First-principles data

- Mg2HfSnO6 in R3, no. 146, Sn_{Hf}^×, 40-atom cell: HSE06 hybrid DFT mean outward shift of the defect site's first shell of neighbours -0.010 Å, largest shift of a host atom 0.021 Å